First-principles data

compound & space group & theory & result \\
\hline
monoclinic FeU2S5 & C2/c & r2SCAN & centre of gravity of the occupied S 3p states with respect to the top of the valence band -3.14 eV \\
RbTlPb$_{2}$I$_{6}$ & R3, no. 146 & r²SCAN+rVV10 & centre of gravity of the occupied Pb 6s states with respect to the top of the valence band -7.18 eV; Pb 6p orbital occupancy per atom 1.6; I 5p orbital occupancy per atom 5.4; centre of gravity of the occupied I 5p states with respect to the top of the valence band -1.58 eV \\